Simulation summary

Q: What does DFT-PBEsol give for Mg$_2$Zn$_5$S$_5$Se$_2$ in Cm?
A: The theoretical band gap is 1.90 eV.

Task: estimate the DFT (LDA) result for GeSi5N8 in F-43m.
Answer: theoretical band gap 3.35 eV